DFT results

Compound & Symmetry & Functional & Bulk modulus B$_0$ [GPa] \\
\hline
Ni$_2$InGa & P6$_3$/mmc & DFT-r2SCAN & 139 \\